DFT results

| Compound | System | Method | Remark | Gallium-69 contact hyperfine constant [MHz] | Ga-69 dipolar hyperfine constant A_dip (A∥ = A_iso + 2A_dip) [MHz] |
|---|---|---|---|---|---|
| GaN (gallium mononitride) | Ca–Sn complex (Ca(Ga)–Sn(Ga)), charge +1, spin 1/2, about C1 symmetry, nucleus: Ga with 4 N at 1.92 to 1.99 Å, 1.99 Å from the atom with the most spin | DD-PBE0 on HSE06 geometries | the isotropic part lacks core polarization | -77.5 | -1.99 |
| beta-gallium sesquioxide | Cl–Fe complex (Cl(O)–Fe(Ga)), charge +1, spin 5/2, on the O site with 3 Ga at a mean 1.91 Å and the Ga site with 6 O at a mean 2.00 Å, about C1 symmetry, nucleus: Ga with 4 O at 1.83 to 1.86 Å, 3.38 Å from the atom with the most spin | HSE06 | the isotropic part lacks core polarization | 6.33 | 0.84 |